First-principles data

| crystal | symmetry | system | theory | remark | result | experiment |
|---|---|---|---|---|---|---|
| tetragonal As2GaKSr4Te3 | P42/m | - | r²SCAN+rVV10 | - | net magnetization 0.00 μB/atom | - |
| RuPtZn6 | Fm-3m | - | r2SCAN | - | compression modulus 152 GPa | - |
| orthorhombic CsCu2NbSe4 | Ama2 | - | HSE06 | - | E_f -0.92 eV per atom | - |
| trigonal O15Sr5Ta4 | P-3m1 | - | r²SCAN+rVV10 | - | cell volume per atom 13.2 Å³/atom | - |
| orthorhombic B2Ru2Sc | Fddd | - | r2SCAN | - | E_f -0.53 eV per atom | - |
| TiAl3-type InPd3 | I4/mmm | - | r²SCAN+rVV10 | - | net magnetization 0.00 μB/atom | - |
| monoclinic O3SiYb | C2/c | - | r2SCAN | - | net magnetization 0.00 μB/atom | - |
| cubic Ca3Cu12LiO16 | Fm-3 | - | HSE06 | - | E_f -1.13 eV per atom | - |
| orthorhombic Al2NiSc | Cmcm | - | r²SCAN+rVV10 | - | net magnetization 0.00 μB/atom | - |
| rhombohedral AlBeCuO3 | R-3m | - | r2SCAN | - | G-modulus 106 GPa; elastic modulus (E) 270 GPa | - |
| rhombohedral CmHf6N9 | R-3 | - | r2SCAN | - | cell volume per atom 14.2 Å³/atom | - |
| orthorhombic BaMoNb2O6(001) surface | Cmcm | - | r2SCAN | - | specific surface energy 0.99 J/m² | - |
| hexagonal CSi | P6cc | - | HSE06 | - | E_f -0.02 eV per atom | CSi (cubic, beta, F-43m): formation enthalpy = -65.3 kJ/mol (298.15 K) |
| Pd(SeO3)2 | P-3 | - | r²SCAN+rVV10 | - | ρ 5.15 g/cm^3; decomposition energy (negative if stable) 102 meV atom⁻¹; cohesive energy per atom 3.62 eV per atom | - |
| monoclinic Mg4O5Zn | C2/c | - | r²SCAN+rVV10 | - | net magnetization 0.00 μB/atom | - |
| tetragonal La2O2Te | I4/mmm | - | BEEF-vdW | - | ρ 6.35 g/cm^3 | - |
| Cs3LiAgCuTeS2 | P21/m | (10-2) surface | HSE06, as a correction to r²SCAN+rVV10 | about 0.9 eV less on a face of like energy; a learned potential puts a cut that couldn't be used 0.07 J/m² lower; the crystal distorts in a learned potential | ionisation potential at the HSE06 level 2.45 eV; electron affinity χ of the lowest-energy surface calculated with HSE06 0.60 eV | - |
| rhombohedral AsLi2Pt3(0001) surface | R-3m | - | r2SCAN | - | r2SCAN E_ads(H2S, molecular) -0.51 eV | - |
| cubic CoFeP | F-43m | elements: metals | r2SCAN | - | lowest energy change on exchanging the positions of two dissimilar atoms 0.93 eV | - |
| Zn2TiON2 | P63mc | - | HSE06 | - | calculated bandgap energy 3.56 eV | - |
| Nd3Y2Ge3 | P63/mcm | (10-11) surface | r2SCAN | - | E_vac − EF 2.96 eV | - |
| orthorhombic Au2O4Zn | Fddd | - | the study of doping limits (r²SCAN, against HSE06's band edges) | - | p-type doping limit relative to the valence band maximum 1.00 eV; n-type doping limit (E_CBM − EF) 0.37 eV; doping limit (lesser of n-type and p-type) 0.37 eV | - |
| orthorhombic GaO4V | Cmcm | - | r2SCAN | - | net magnetization 0.00 μB/atom | - |
| tetragonal PdSeTa7 | P4/nmm | - | rev-vdW-DF2 | - | E_f -0.24 eV per atom | - |
| tetragonal AlCuMg2Te4 | I-4 | - | r2SCAN | - | net magnetization 0.00 μB/atom | - |
| monoclinic LaNa2NdTe4(001) surface | Cm | - | r2SCAN | - | specific surface energy 0.38 J/m² | - |
| Ti2P3 | P63/mmc | (0001) surface, slab: large | BEEF-vdW, on RPBE's structures | - | CO adsorption energy (BEEF-vdW) -0.29 eV | - |
| Mo5SiAs2 | I4/mcm | - | r2SCAN | - | ρ 9.26 g/cm^3; decomposition energy (negative if stable) 166 meV atom⁻¹; cohesive energy per atom 4.98 eV per atom; electronic DOS g(EF) 0.99 per eV per atom | - |
| orthorhombic FeScSi | Pnma | non-spin-polarized | r2SCAN | - | ρ 4.93 g/cm^3; cohesive energy per atom 4.97 eV per atom; electronic DOS g(EF) 1.126 per eV per atom | - |
| TiVSb4 | P4/mcc | - | r2SCAN | - | maximum local moment m_max 1.81 μB; μ0M 0.00 T; absolute value of the spin polarization at EF 0.00 %; magnetic energy difference ΔE = E_other − EFM (lowest-energy other order) -134 meV per magnetic atom | - |
| triclinic Al31GdO48 | P1 | - | r2SCAN | - | ρ 4.30 g/cm^3; decomposition energy (negative if stable) 132 meV atom⁻¹; cohesive energy per atom 6.34 eV per atom | - |
| NiPt2Si3 | Pnma | (021) surface, no spin | r2SCAN | - | E_vac − EF 4.87 eV | - |